Within LAK on r2SCAN geometries, an In atom (bonded to 6 O; to 5 O without the defect; 2.80 Å from the defect) at interstitial H (charge -1; as a hydroxyl; nearest metals Ga at 2.4 Å, In at 2.8 Å, In at 3.0 Å, In at 3.1 Å and In at 3.1 Å) in amorphous oxide with a metal composition of In:Ga:Zn = 10:1:1 (remark: such values missed their lab check, which had only other elements; a learned potential made the glass; metals trap two of the electrons, and in HSE06 such forms are almost never as stable as charge +1; includes a lasting rearrangement of the glass) is found to have a ¹¹⁵In C_Q of 400 MHz. interstitial O at the asymmetric 52.2° grain boundary (3 -4 0)/(2 -11 10) (Σ75) in fcc Ir (site ranked 16 of 132 from the most stable by a learned potential, 0.9 solute atoms per nm²) was studied in PBEsol + Landauer transport (remark: the same calculation in r2SCAN missed its lab check on pure metals' clean boundaries), where its segregation-induced change in GB specific resistance equals 0.021 fΩ m², its specific resistance equals 0.593 fΩ m², its electron reflection coefficient R (mean), (3 -4 0) side incidence equals 55.1 %, its electron reflection coefficient R (mean), (2 -11 10) side incidence equals 54.5 % and its Landauer G/A equals 0.9238 ×10¹⁵ S/m². Within PBEsol on r2SCAN geometries, yttrium on the ruthenium sublattice at the γ<sub>us</sub> configuration for (10-10) slip by 1/3[-12-10] in ruthenium (Ru) (space group P6<sub>3</sub>/mmc) (remark: not checked against measurements; the reference site may not be converged) is found to have a segregation energy at the site closest to the fault plane (negative = bound) of -1.389 eV. Within HSE06-D3(BJ)//r2SCAN+rVV10, the reaction hexyne → C6H10(HO)* (in which the surface's Si-O bond parts, with what it took from the surface in brackets; hexyne = 3-hexyne) on amorphous SiO<sub>2</sub> with 4.1×10¹⁴ OH/cm² (simulation cell cross-section 1.45 nm²) (remark: r2SCAN+rVV10 missed its lab check on barriers; one patch of a glass that a learned potential made; the slab has a lower form) is found to have an activation barrier relative to the adsorbed state of 2.16 eV and a saddle-point energy relative to the isolated reactants of 1.23 eV. Mg on Ga's site in zinc-blende GaSb (space group F-43m) (charge -1, no free-carrier scattering, 1e20 defects/cm³, 300 K, relaxation-time approximation) was studied in HSE06 (partly with r2SCAN force constants) + T-matrix and Boltzmann transport (remark: the same calculation in r2SCAN missed its lab check on dopants that give free carriers; the defect's scattering is probably a little low), where its phonon frequency at 50% thermal conductivity accumulation equals 1.1 THz and its phonon mean free path Λ corresponding to a normalized cumulative thermal conductivity of 50% equals 460 nm. Within scalar-relativistic r2SCAN, a neutral P atom interacting with a neutral Sr atom in vacuum (spin-polarized (unrestricted), lowest state found) is found to have a difference between the numbers of majority- and minority-spin electrons at 0.5 Å of 3, a difference between the numbers of majority- and minority-spin electrons at 0.6 Å of 1, a difference between the numbers of majority- and minority-spin electrons at 0.7 Å of 3, a difference between the numbers of majority- and minority-spin electrons at 0.8 Å of 3, a difference between the numbers of majority- and minority-spin electrons at 0.9 Å of 1 and a difference between the numbers of majority- and minority-spin electrons at 1 Å of 1. The reaction [C2H5O]* + MoO2Cl2 → Cl* + [C2H5O]MoO2Cl* at a full inhibitor layer of ethanol (bound by EtOH → C2H5O* + ½ H2; 5.9 per nm²) on clean Mo(110) surface (simulation cell cross-section 1.54 nm²) was studied in rev-vdW-DF2//r2SCAN+rVV10 (remark: not checked against measurements; other bonds change too; the separated products may be too high), where its reaction energy from the separated reactants to the separated products equals -0.55 eV. The reaction Sb (adatom) + As (top layer) → Sb (top layer) + As (adatom) (incorporation of an adatom) on clean GaAs(110) surface (periodic surface cell, 1.35 nm²) was studied in r2SCAN+rVV10, where its Bader charge of the Sb atom (as an adatom) equals 0.05 e and its Bader charge of the Sb atom (in the top layer) equals 0.04 e. Within PBE0-D3(BJ)//ωB97X-D3(BJ), the gas-phase dissociative electron attachment e⁻ + Zn(acac)2 → Zn(acac)⁻ + acac (acac: acetylacetonato) (remark: not checked against measurements) is found to have a 0 K thermochemical threshold energy of 2.88 eV. Within r2SCAN, an O atom (bonded to 2 In and 1 Zn at 1.90 to 2.13 Å) in amorphous InGaZnO4 (cooled at 3 K/ps) (defect-free, quenched sample 1) (remark: such values missed their lab check; a learned potential made the glass) is found to have a C_Q(¹⁷O) of 6.14 MHz and an EFG asymmetry parameter η of 0.49. Within r2SCAN, an O atom (bonded to 3 In and 1 Zn; 3.20 Å from the defect) at interstitial H (charge -1; as a hydroxyl; nearest metals Zn at 2.6 Å, In at 2.6 Å, Zn at 3.0 Å, In at 3.0 Å and In at 3.2 Å) in amorphous oxide with a metal composition of In:Ga:Zn = 5:1:3 (remark: not checked against measurements; a learned potential made the glass; it may ionize in a larger cell; metals trap two of the electrons, and in HSE06 such forms are almost never as stable as charge +1; includes a lasting rearrangement of the glass; without the cell's charged background, about 0.2 eV higher per unit of positive charge; with the core hole its sign may differ) is found to have an initial-state O 1s binding energy relative to the average for oxygen in the defect-free film of -0.14 eV and an initial-state oxygen 1s core-electron binding energy minus that of the same atom without the defect of -0.02 eV. the gas-phase dissociative electron attachment e⁻ + HfCl3(NEt2) → HfCl3 + NEt2⁻ was studied in PBE0-D3(BJ)//ωB97X-D3(BJ) (remark: not checked against measurements), where its 0 K thermochemical threshold energy equals 3.53 eV. Within DD-r2SCAN, ruthenium at an interstitial site in α-alumina (space group R-3c) (overall spin moment 2 μB when the defect charge is +4, 1 μB when it is +3) (remark: the same atoms are lower as another defect; it has rearranged away from the named sites; an unsure charge correction) is found to have a generalised configuration coordinate offset ΔQ between the +4 and +3 charge states of 1.12 amu^½ Å and a largest atomic displacement between the +4 and +3 charge states of 0.10 Å. Within r2SCAN-D4/SMD//B3LYP-D4, the aqueous oxidation of the In-N bond of InCl2(H2O)-NH2 (a cluster model of InN) by H2O2 (3 further explicit waters, etchant at 1 mol/L, multistep oxidation) (remark: this method missed its lab check; the change with temperature is unreliable; the metal has fewer neighbors than in many solids, so may react far more easily than its film; the metal may hold too few waters; ωB97M-V's barriers on metals are below measured ones) is found to have a log10 of the per-bond transition state theory rate in s⁻¹ at 80 °C in 1 M etchant of -2.1. Substitutional vanadium in c-silicon (charge 0, spin 1/2, about D2d symmetry, nucleus: Si with 3 Si at 2.35 Å and 1 V at 2.45 Å, 2.45 Å from the atom with the most spin, mean of 4 alike) was studied in PBEsol on HSE06 geometries (remark: the ground state is unsure; not a gapped ground state in this method; sensitive to the k-mesh), where its ∫(ρ↑ − ρ↓) dV over the atom's Voronoi cell equals -0.016 electrons. Within r2SCAN + T-matrix and Boltzmann transport, Ga on Si's site in 3C-SiC (space group F-43m) (charge -1, no free-carrier scattering) (remark: this method missed its lab check on dopants that give free carriers; the defect's scattering is probably a little low; may not be converged in the phonon mesh) is found to have a k<sub>L</sub> (300 K, defect conc. 1e17 cm⁻³) of 503 W/mK, a phonon heat conductivity for 1 × 10¹⁸ defects per cubic centimetre at room temperature of 490 W/mK, a κ<sub>L</sub> at room temperature with 1 × 10¹⁹ defects/cm³ of 415 W/mK, a phonon thermal conductivity at room temperature and a defect density of 1 × 10²⁰ cm⁻³ of 255 W/mK and a κ<sub>L</sub> at room temperature with 1 × 10²¹ defects/cm³ of 117 W/mK. Within r2SCAN+rVV10 on rescaled r2SCAN geometries, interstitial F in PtAl2 (space group Fm-3m) (under 1 bar of F2, if no compound forms) (remark: not checked against measurements; a lower, broken-up form of the interstitial isn't counted; beyond the dilute limit, so only a formal value) is found to have a log10 of the fluorine solubility (atoms per host atom) at 100 °C of 21.3, a log10 of the fluorine solubility (atoms per host atom) at 400 °C of 10.3 and a log10 of the fluorine solubility (atoms per host atom) at 800 °C of 5.4. Within transition-state theory on HSE06-D3(BJ)//r2SCAN+rVV10, the etch step (*Ge)(*GeCl)(*Si)SiCl + Cl2(g) → (*Ge)(*Si)SiCl2 + *GeCl2 (Cl2 breaking the Si-Ge dimer bond) on Si<sub>0.5</sub>Ge<sub>0.5</sub>(100)-(2×1), with one Cl on each dimer atom (1.22 nm^2 surface supercell) (remark: r2SCAN+rVV10 missed its lab check on barriers; a lower path may exist; one random arrangement of the alloy) is found to have a log10(rate/s⁻¹) per free site, from the gas at 1 Torr and 25 °C of -21.3, a log10(rate/s⁻¹) per free site, from the gas at 1 Torr and 250 °C of -11.3, a log10(rate/s⁻¹) per free site, from the gas at 1 Torr and 600 °C of -5.8, a log10 of the first-order rate constant in s⁻¹ for reaction of the adsorbed reactant at 25 °C of -14.6 and a log10 of the first-order rate constant in s⁻¹ for reaction of the adsorbed reactant at 250 °C of -3.5. Within ωB97M-V//ωB97X-D3(BJ), the gas-phase dissociation SnMeCl3⁻ → SnCl3⁻ + CH3 (remark: not checked against measurements) is found to have a dissociation energy D_0 of 0.57 eV. Within B3LYP-D4/C-PCM with no outer waters, aqueous [Ga(CH4N2S)(H2O)5]³⁺ (octahedral, singlet, ligand bound by 1 S; ligand, in any protonation state: thiourea) is found to have an interatomic distance from Ga to the ligand's S donor atom of 2.347 Å, a shortest Ga–OH2 bond length of 2.027 Å and a longest Ga–water bond distance of 2.049 Å. Beryllium replacing aluminum in aluminum antimonide (AlSb) (space group F-43m) (charge state -1, free-carrier scattering neglected, defect concentration 1 × 10²⁰ cm⁻³, T = 300 K, RTA) was studied in HSE06 (partly with r2SCAN force constants) + T-matrix and Boltzmann transport (remark: the same calculation in r2SCAN missed its lab check on dopants that give free carriers; the defect's scattering is probably a little low), where its phonon frequency at 50% thermal conductivity accumulation equals 1.6 THz and its phonon mean free path Λ corresponding to a normalized cumulative thermal conductivity of 50% equals 320 nm. A Si atom (bonded to 3 O at 1.61 to 1.72 Å; 1.4 Å from the defect's centre; 6.5 Å into the amorphous SiO2 from the interface) at an O vacancy (charge 0; 5.9 Å into the amorphous SiO2 from the interface) in a stack of amorphous SiO<sub>2</sub> with an amorphous Al<sub>2</sub>O<sub>3</sub> overlayer was studied in PBEsol ΔSCF on HSE06 geometries (remark: atoms' shifts narrowly missed their lab check; one small model of the interface; the frozen core made Si's shifts 12% too large in test molecules), where its change in the same atom's Si 2p binding energy on introducing the defect equals -0.85 eV, its initial-state component of the Si 2p CLS vs. the same atom in the defect-free cell equals -0.12 eV and its screening part of the defect-induced Si 2p core-level shift (same atom, with vs. without the defect) equals -0.73 eV. Within r2SCAN-D4//PBE0-D3(BJ), the gas-phase reaction [InEt3]2 → 2 InEt3 (remark: the dimer is a loose pair) is found to have a Δ<sub>diss</sub>H(298 K) of 47.4 kJ/mol. Within r2SCAN, monoclinic ZrO<sub>2</sub>, space group P21/c, with Ce substituted on 6.25% of the cation sublattice (film constrained in plane to the (001) net of the polar phase, biaxially strained by -1%, own lowest-energy orientation, alloy modeled by one Zr<sub>30</sub>Ce<sub>2</sub>O<sub>64</sub> SQS) (remark: not checked against measurements) is found to have a total energy difference with respect to the Pca2_1 ferroelectric film of -27.4 meV per formula unit. Within RPBE//r2SCAN+rVV10, an inhibitor layer of butyl(dimethylamino)dimethylsilane (bound by SiMe2(nBu)(NMe2) → SiC8H20N* + ½ H2) on bare TiN(100) surface (simulation cell cross-section 1.78 nm²) (remark: r2SCAN+rVV10 missed its lab check on layers' densities and losses; this layer may not form) is found to have a reaction energy per added molecule from 0 to 0.6 per nm² of 1.18 eV, a reaction energy per added molecule from 0.6 to 1.1 per nm² of 1.25 eV, a reaction energy per added molecule from 1.1 to 1.7 per nm² of 2.01 eV and a reaction energy per added molecule from 1.7 to 2.2 per nm² of 2.53 eV. gaseous Co(acac)3 (name: tris(acetylacetonato)cobalt) was studied in ωB97M-V without VV10//ωB97X-D3(BJ), where its permanent dipole moment (PDM) equals 0.02 D. the reaction BC* → B* + C* on Al-terminated Al3Ta(110) was studied in harmonic transition-state theory on rev-vdW-DF2 (remark: this method missed its lab check on barriers), where its log10 of the rate constant of the forward reaction in s⁻¹ at 200 °C equals -9.6, its log10 of the rate constant of the forward reaction in s⁻¹ at 300 °C equals -5.6, its log10 of the rate constant of the forward reaction in s⁻¹ at 400 °C equals -2.9 and its log10 of the backward rate constant in site⁻¹ s⁻¹ at 300 °C and unit coverages equals 8.8. An O atom (bonded to 1 In and 2 Ga; 3.62 Å from the defect) at interstitial H (charge -1; as a hydroxyl; nearest metals Ga at 2.4 Å, In at 2.4 Å, Ga at 2.4 Å, In at 2.7 Å and Ga at 2.7 Å) in amorphous In-Ga oxide (In:Ga = 2:1) was studied in LAK on r2SCAN geometries (remark: such values missed their lab check; a learned potential made the glass; the structure isn't a minimum in HSE06; metals trap two of the electrons, and in HSE06 such forms are almost never as stable as charge +1), where its C_Q(¹⁷O) equals 5.64 MHz. gaseous Ru(dmbd)⁺ (doublet, cation of: (2,3-dimethylbutadiene)ruthenium) was studied in ωB97X-D3(BJ), where its energy of zero-point vibrations equals 3.939 eV. N<sub>2</sub> adsorbed on bare TiSi<sub>2</sub>(001), Strukturbericht type C54 (molecularly adsorbed at 0.64 per nm²) was studied in RPBE (remark: not checked against measurements; may include a relaxation of the slab itself; the thin slab distorts; the surface is metastable, as it has a lower form; a bond of the surface opens), where its E<sub>slab</sub>+ads − E<sub>slab</sub> − E<sub>ads</sub>,free equals 0.00 eV. Ta substituting for Ru in amorphous Ru<sub>37</sub>Ta<sub>37</sub>N<sub>26</sub> (site-averaged) was studied in RPBE on r2SCAN geometries (remark: not checked against measurements; a learned potential made the glass; only 2 sites gave a value), where its site-substitution energy against elemental bulk Ta and Ru equals -0.05 eV. Within PBEsol, wurtzite Al0.67Sc0.33N with Lu on 8.33% of the cation sites (stress-free, one quasi-random Al28Sc16Lu4N48 cell) (remark: the same calculation in r2SCAN+rVV10 missed its lab check) is found to have a thickness coupling coefficient kt² of 27.3 %.